[r²SCAN+U, with HSE06's ε∞] Ge7 Mn6 O30 Ti5 in P-1, triclinic: highest vibration at Γ, with the longitudinal shift = 906 cm⁻¹, static birefringence = 2.95
[r²SCAN+U, with HSE06's ε∞] Cu1 Gd2 O6 Ti1 in P2_1/c, monoclinic: highest vibration at Γ, with the longitudinal shift = 747 cm⁻¹, largest principal refractive index = 2.25
[r²SCAN+U, with PBEsol+U's ε∞] Fe2 Mo1 O6 in Pbcn, orthorhombic: highest vibration at Γ, with the longitudinal shift = 812 cm⁻¹
[r²SCAN+U, with HSE06's ε∞] Ba1 Ni1 O4 Ra2 in P4/nmm, tetragonal: highest vibration at Γ, with the longitudinal shift = 527 cm⁻¹, width of negative permittivity between 30 and 330 cm⁻¹ = 119 cm⁻¹
[r²SCAN+U, with HSE06's ε∞] Ti2V3O10 in Pmn21: highest vibration at Γ, with the longitudinal shift = 879 cm⁻¹, largest principal refractive index = 2.63
[r²SCAN+rVV10, with PBEsol+U's ε∞] Ba2 Fe1 S5 Sb1 in Pnma, orthorhombic: highest vibration at Γ, with the longitudinal shift = 402 cm⁻¹, largest principal refractive index = 2.72
[r²SCAN+U, with HSE06's ε∞] Cr4 Ge1 O18 Ti5 in P1, triclinic: highest vibration at Γ, with the longitudinal shift = 857 cm⁻¹, static birefringence = 1.92
[r²SCAN+U+rVV10, with HSE06's ε∞] α-bismuth iron oxide: highest vibration at Γ, with the longitudinal shift = 663 cm⁻¹
[r²SCAN+U, with HSE06's ε∞] Cu2Ti2GeO8 in C2/m: highest vibration at Γ, with the longitudinal shift = 765 cm⁻¹, static birefringence = 2.23
[r²SCAN+U+rVV10, with HSE06's ε∞] Ca1 Cu2 O3 in Pmmn, orthorhombic: highest vibration at Γ, with the longitudinal shift = 689 cm⁻¹, total width of the hyperbolic ranges = 339 cm⁻¹
[r²SCAN+U, with HSE06's ε∞] lithium nickel dioxide in Pmmn, orthorhombic: highest vibration at Γ, with the longitudinal shift = 727 cm⁻¹
[r²SCAN+U, with HSE06's ε∞] Na2LiMnF5 in Ima2: highest vibration at Γ, with the longitudinal shift = 582 cm⁻¹, polar coupling factor 1/ε∞ − 1/ε0 = 0.360